Calculated properties

SevenNet-0 (machine-learned potential) predicts that tetragonal CoPd4Ni2Cu (#99) (biaxial ε∥ = -1%, (001) plane) has an atomic volume of 13 Å3/atom.